DFT results

We ran r2SCAN meta-GGA on Cr1 Mn3 V2 [P4/mmm] and found that its N(EF) is 0.33 per eV per atom.

We ran r2SCAN meta-GGA on PrRu2Si2 [I4/mmm] and found that its N(EF) is 0.41 per eV per atom.

We ran r2SCAN meta-GGA on La2NiPt3Sn4 [P-4m2] and found that its N(EF) is 0.57 per eV per atom.

When Ni3 Rh7 [P1̄] is calculated with r2SCAN meta-GGA, the N(EF) is 1.24 per eV per atom.

When Pd3Pt3In2 [Pmmm] is calculated with r2SCAN meta-GGA, the N(EF) is 0.76 per eV per atom.

We ran r2SCAN meta-GGA on Cu6In [R-3] and found that its N(EF) is 0.31 per eV per atom.

We ran r2SCAN meta-GGA on As2 S2 Ti7 [Imm2] and found that its N(EF) is 0.54 per eV per atom.

When Ge2 Ru1 Zr6 [P6̄2m] is calculated with r2SCAN meta-GGA, the N(EF) is 1.15 per eV per atom.